Calculated properties

crystal, case, method, remark, result
amorphous SiO2 with 4.1 OH per nm², "reaction O-[C6H12BO2]* + MoCl5 → O-MoCl4* + [C6H12BO2]Cl at a full inhibitor layer of pinacolborane (bound by HBpin + H* → BC6H12O2* + H2; 2.8 per nm²), 1.45 nm² cell", r2SCAN+rVV10, one patch of a glass that a learned potential made; the reference layer relaxed to a lower form; the slab has a lower form, Bader charge of the reacting O atom at the transition state -1.39 e; Bader charge of the reacting B atom at the transition state 2.30 e; Bader charge of the reacting Mo atom at the transition state 2.19 e; Bader charge of the reacting Cl atom at the transition state -0.62 e
InGaZnO4 in a low-density amorphous state at 5.24 g/cm³, "In atom (bonded to 6 O; 3.88 Å from the defect) at interstitial H (charge +1; as a hydroxyl; nearest metals Zn at 2.5 Å, Zn at 2.6 Å, Zn at 2.6 Å, In at 2.7 Å and In at 3.2 Å)", HSE06 on r2SCAN geometries, "such values missed their lab check, which had only other elements; a learned potential made the glass; includes a lasting rearrangement of the glass", quadrupole coupling C_Q of ¹¹⁵In 310 MHz
thermal ALD of Ru on Ru(0001) using RuOF4 and Al(CH3)3, "doses: 10 Pa for 2 s then 100 Pa for 10 s, with 5 s purges", a mean-field microkinetic model on RPBE//rev-vdW-DF2 (worse than guessing on published processes), "this model missed its lab check; etching; that may be false, as this functional puts deposition too far uphill; etching may be this functional's error", net Ru growth per cycle (400 °C) -1.5 atoms/nm²
a-HfO2 (6.7 OH/nm²), "reaction O-H* + HfCp2Me2 → O-Hf(C5H5)2Me* + CH4 (HfCp2Me2 = bis(cyclopentadienyl)dimethylhafnium), 1.19 nm² periodic slab model", r2SCAN+rVV10, not checked against measurements; one patch of a glass that a learned potential made, reaction energy (from the separated reactants to the adsorbed products) -2.68 eV; reaction energy (from the separated reactants to the separated products) -2.37 eV; desorption energy of the gaseous product 0.30 eV
decomposition of surface-bound MoCl5 to surface-bound MoCl4 and Cl on Mo(110) with 10.7 coadsorbed H atoms per nm², periodic surface cell of 1.12 square nanometres, harmonic transition-state theory on r2SCAN+rVV10//rev-vdW-DF2, "the same calculation in rev-vdW-DF2 missed its lab check on clean surfaces' barriers; the saddle has no imaginary mode on a rigid slab; the layer rearranges into a higher form than its reference, and a lower one may exist; may be too fast, as any rise to the separated fragments isn't counted", "log10 of the reaction probability per collision from the gas (300 °C, if the layer doesn't block it) 0.0"